Simulation summary

r²SCAN predicts that ScZrAs2 (scandium zirconium arsenide) (I41/amd, No. 141) has a calculated band gap Eg of 0.00 eV. QSGW predicts that AgZn2GaSe4 (silver zinc gallium selenide) (I-42m, No. 121) has a calculated band gap Eg of 2.56 eV. r²SCAN predicts that SrPdTeO6 (P312, No. 149) has a calculated band gap Eg of 2.11 eV. HSE gives NaGaO2 (sodium gallium oxide) (Pna21, No. 33) a calculated band gap Eg of 4.66 eV.